{"formula": "ScSbCo2O6", "sg": "R3", "xc": "HISS", "remark": "not the ground state", "magnetization M [Bohr magnetons per atom]": 0.60}
{"formula": "ScCuOS", "sg": "R-3m", "xc": "MACE-MPA-0 (machine-learned potential)", "C44 [GPa]": 63.33, "Poisson's ratio (Hill)": 0.290, "longitudinal sound speed in the polycrystalline material [km/s]": 6.310, "speed of sound (shear waves, polycrystal) [km/s]": 3.431, "θ_D from elastic constants [K]": 474.8}
{"formula": "ordered Ti0.5Hf0.5Si", "sg": "Pmc21", "xc": "vdW-DF3-opt1", "density of states within about 0.2 eV of the Fermi energy [states/eV per atom]": 0.282}
{"formula": "Ti8Pb3Ge", "sg": "Imm2", "xc": "DFT-PBEsol", "calculated band-gap energy [eV]": 0.00}
{"formula": "Ba2MgAl2As4", "sg": "C2/m", "xc": "DFT-r2SCAN", "remark": "without LO-TO splitting", "maximum zone-center phonon frequency (no LO-TO splitting) [cm-1]": 388}
{"formula": "Ca3Mg", "sg": "P-6m2", "xc": "DFT-r2SCAN", "remark": "doubtful", "average v_F [10⁵ m/s]": 3.327}
{"formula": "Ca2MgPAs", "sg": "Cmc21", "xc": "DFT-PBEsol", "remark": "without LO-TO splitting", "maximum zone-center phonon frequency (no LO-TO splitting) [cm-1]": 351}
{"formula": "RaPdBr6", "sg": "R-3m", "xc": "DFT-PBEsol", "mean atomic volume [Å³ per atom]": 29.8}
{"formula": "CuIn3As2Se2", "sg": "P-4m2", "xc": "PET-OMat-S (machine-learned potential)", "lattice thermal conductivity at 300 K, averaged over x, y and z [W/(m K)]": 6.475, "in-plane (⊥ c) lattice thermal conductivity at 300 K [W/(m K)]": 6.965, "c-axis component of the lattice thermal conductivity tensor at 300 K [W/(m K)]": 5.495, "κ_l,avg (300 K, no isotope scattering) [W/(m K)]": 6.500}
{"formula": "Cs3ZnF6", "sg": "P-1", "xc": "DFT-HSE06", "formation energy [eV/atom]": -2.35}
{"formula": "Hf2MoIn", "sg": "P4/mmm", "case": "at p = 6 GPa", "xc": "DFT-HSE06", "remark": "without LO-TO splitting", "maximum zone-center phonon frequency (no LO-TO splitting) [cm-1]": 216}
{"formula": "AgMnInTe3", "sg": "P1", "xc": "DFT-r2SCAN", "formation energy [eV/atom]": -0.44}